Simulation summary

crystal, space group, system, method, result, experiment
Mg8Fe3Sn, "P6_3cm, hexagonal", -, PBE, formation energy per atom 0.2 eV/atom, -
CrN, "P6_3/mmc, hexagonal", fixed MoN cell, AM05, DOS within ~0.2 eV of E_F 0.958 states/eV per atom; average Fermi velocity 2.854 10⁵ m/s; spin polarisation in the vicinity of the Fermi level 16.80 %; maximum local spin moment 0.476 μB, "unstrained CrN (phase not stated): ordered moment 2.36 μB (for Cr, 4.2 K, low-temperature distorted phase, neutron diffraction)"
Y2Sc2InN5, "I4/mmm, tetragonal", +0.5% (001) biaxial strain, PBE, lattice constant a 3.363 Å; unit cell dimension c 23.56 Å; D_calc 5.640 g/cm3; average nearest-neighbor distance 2.277 Å; shortest In–neighbor distance in the first coordination shell 2.378 Å; longest In–X distance (X = first-shell neighbor) 2.504 Å, -
La4BiSb3, Pm-3m, -0.75% uniaxial strain along [001], PBE+D3(BJ), strain energy E_s 0.733 meV per atom; σ_uniaxial (tensile > 0) -1.020 GPa, -
Ba2CuCr2P4, Ibam, -, PBE, average volume per atom 22 A^3/atom, -
RuNiAl2, "P4/mmm, tetragonal", "(001) in-plane biaxial strain of +1.6%, no out-of-plane cell relaxation", PBE, DOS within ~0.2 eV of E_F 0.350 states/eV per atom; average Fermi velocity 5.295 10⁵ m/s; strain energy E_s 7.732 meV per atom; average of the two in-plane principal stresses (tension taken as positive) 6.014 GPa, -
SnHf3O8, "P3m1, trigonal", -1% (10-10) biaxial strain, PBEsol, hole eff. mass (directional harmonic avg.) 1.742 m₀; strain energy E_s 1.409 meV per atom; average of the two in-plane principal stresses (tension taken as positive) -0.694 GPa, -
anatase-type ZrO2, "I4_1/amd, tetragonal", -, PBE, lowest ω_opt(Γ) (< 0 if imaginary) 132.8 cm-1, -